DFT results

PBEsol on HSE06 geometries run on cubic GaAs, Vac_As-Vac_Ga associate, charge +1, spin 1/2, about Cs symmetry, nucleus: As with 4 Ga at 2.45 to 2.47 Å, 4.06 Å from the atom with the most spin (remark: sensitive to the k-mesh; the isotropic part lacks core polarization; in a test radical the isotropic part was over 25% off the all-electron value) finished: isotropic ⁷⁵As hyperfine coupling a = 12.9 MHz, axial ⁷⁵As hyperfine coupling b (A∥ = a + 2b) = 15.8 MHz
HSE06 run on 4H-SiC (#186), As_Si-H_i associate, 4H polytype, charge +1, spin 1/2, on the quasi-cubic site of Si, about Cs symmetry, nucleus: As with 3 C at 1.92 Å, part of the defect and with the most spin (remark: this charge is never the stable one; the isotropic part lacks core polarization; in a test radical the isotropic part was over 25% off the all-electron value) finished: isotropic ⁷⁵As hyperfine coupling a = 1611 MHz, axial ⁷⁵As hyperfine coupling b (A∥ = a + 2b) = 160 MHz
r²SCAN on HSE06 geometries run on α-quartz SiO2, As_Si-Mg_Si associate, charge 0, spin 1/2, about C1 symmetry, nucleus: As with 4 O at 1.62 to 1.70 Å, part of the defect, 4.19 Å from the atom with the most spin (remark: HSE06, which gave the structure, may spread the hole too far; the isotropic part lacks core polarization; in a test radical the isotropic part was over 25% off the all-electron value) finished: isotropic ⁷⁵As hyperfine coupling a = -2.59 MHz, axial ⁷⁵As hyperfine coupling b (A∥ = a + 2b) = 0.11 MHz
PBEsol on HSE06 geometries run on α-Al2O3 (#167), As_O, charge 0, spin 1/2, about C2 symmetry, nucleus: As with 4 Al at 2.15 to 2.28 Å, part of the defect and with the most spin (remark: the isotropic part lacks core polarization; in a test radical the isotropic part was over 25% off the all-electron value) finished: isotropic ⁷⁵As hyperfine coupling a = 5.93 MHz, axial ⁷⁵As hyperfine coupling b (A∥ = a + 2b) = 246 MHz
r²SCAN on HSE06 geometries run on diamond cubic Si (#227), As_Si-Pt_Si associate, charge 0, spin 1/2, about Cs symmetry, nucleus: As with 3 Si at 2.37 to 2.38 Å and 1 Pt at 2.43 Å, part of the defect, 2.43 Å from the atom with the most spin (remark: the isotropic part lacks core polarization; in a test radical the isotropic part was over 25% off the all-electron value) finished: isotropic ⁷⁵As hyperfine coupling a = -36.4 MHz, axial ⁷⁵As hyperfine coupling b (A∥ = a + 2b) = -2.09 MHz
r²SCAN on HSE06 geometries run on w-AlN, As_N, charge +1, spin 1/2, about C3v symmetry, nucleus: As with 4 Al at 2.27 to 2.47 Å, part of the defect and with the most spin (remark: the isotropic part lacks core polarization; in a test radical the isotropic part was over 25% off the all-electron value) finished: isotropic ⁷⁵As hyperfine coupling a = -14.1 MHz, axial ⁷⁵As hyperfine coupling b (A∥ = a + 2b) = 197 MHz
r²SCAN on HSE06 geometries run on cubic diamond (C), As_C-Vac_C associate, charge 0, spin 1/2, about C2h symmetry, nucleus: As with 6 C at 1.99 to 2.02 Å, part of the defect, 2.01 Å from the atom with the most spin (remark: the isotropic part lacks core polarization; in a test radical the isotropic part was over 25% off the all-electron value) finished: isotropic ⁷⁵As hyperfine coupling a = -161 MHz, axial ⁷⁵As hyperfine coupling b (A∥ = a + 2b) = 10.2 MHz